Simulation summary

Compound & Space group & Case & Theory & Remark & Result \\
\hline
Cs2CdAsH & P21/m & (010) surface, 4.5 Å film & DFT-LDA & doubtful: it includes the strain energy of another functional's geometry & γ_surf 0.31 J/m^2 \\
monoclinic Zr3Co8Ni & Cm & neutral cobalt vacancy (site 3 of 4), 36-atom supercell, referenced to the pure elements & DFT (PBEsol) & doubtful: it relaxed to a cell whose proportions differ from the given one's by over 8% & ΔE_f 2.00 eV \\
rhombohedral bismuth iron oxide & - & iron-site sodium, 1 out of 8 & r2SCAN+rVV10 & - & energy of substitution 1.76 eV \\
InGeTe3 & - & tellurium-site phosphorus in a sheet, dopant: P, 16.7% & PBEsol+D3(BJ) & - & calculated largest energy gap near the Fermi level 0.955 eV; calculated HOMO-LUMO gap 0.000 eV \\